Computed values

When a film, in (110) orientation, of Al5 Cu2 Ni2 Ru1 (roughly 8 angstroms thick, using the ordered phase's crystallographic axes) is calculated with BEEF-vdW, the density of states within about 0.2 eV of the Fermi energy is 0.411 states/eV per atom.